Calculated properties

Calculations on CsKNa₂Au₄ [Pmmm] (superlattice period 3 + 3) with PBE yield a volume of 29 Å³/atom.
Calculations on In₃GaSe₂S₂ [P3m1] with PBE+D3(BJ) yield a calculated band gap of 0.7 eV.
Calculations on In₂NAs [P-4m2] with PBEsol yield a calculated band gap of 0.0 eV.
With LDA, we obtain for a freestanding sheet of Al₂TeSe (bilayer, parallel stacking, Se over Al) (remark: doubtful) an ionization energy of 5.1 eV.